| Compound | Symmetry | Functional | Remark | Result |
|---|---|---|---|---|
| tetragonal Ti4Rh5Al | P4/mmm | r²SCAN | - | bare Drude plasma energy 4.30 eV; smallest eigenvalue of the unscreened plasma frequency tensor 4.05 eV; energy of the lowest plasmon mode 12.60 eV; fraction of incident sunlight absorbed by an opaque specimen 42 %; T_lum (film thickness 10 nm) 25 %; width of the photon-energy range with hyperbolic dispersion 0.00 eV |
| tetragonal Sr2Au3Al4Ge | P-4m2 | r²SCAN | - | EFG V_zz (Sr) 2.65 ×10²¹ V/m²; η_Q(Sr) 0.88; Sr quadrupolar coupling constant C_Q (absolute value) 19.6 MHz; highest nuclear quadrupole resonance frequency of strontium 3.05 MHz; EFG V_zz (Ge) -11.7 ×10²¹ V/m²; η_Q(Ge) 0.00 |
| monoclinic BaMg3Al2 | C2/m | r²SCAN | - | average QTAIM charge of Ba 1.17 e; average QTAIM charge of Mg 1.24 e; average QTAIM charge of Al -2.44 e |
| monoclinic BaSrAs | P21/m | r2SCAN+rVV10 | elastically unstable | mass per unit volume 3.43 g/cm³ |